First-principles data

ωB97M-V//ωB97X-D3(BJ) predicts that the Zr(C2H5)Cl3···Al(C2H5)2Cl product complex formed by gas-phase ligand exchange between ZrCl4 and Al(C2H5)3 (singlet) (remark: not checked against measurements) has a ΔH_298 with respect to the isolated reactants of -92.3 kJ/mol.

HISS predicts that interstitial O in amorphous In-Ga-Zn-O with an In:Ga:Zn atomic ratio of 1:3:6 (at a site where it rests at charge 0 as a peroxide ion, with O bonded to Zn at 1.97 Å, In at 2.19 Å, and O bonded to Ga at 1.86 Å, Zn at 2.13 Å, Zn at 2.23 Å) (remark: a learned potential made the glass; not checked against measurements, and a related check on crystals missed; a single hole may be bound too weakly; one site in one model; a lower form of another sort isn't counted) has an effective electron correlation energy (U) of -1.36 eV.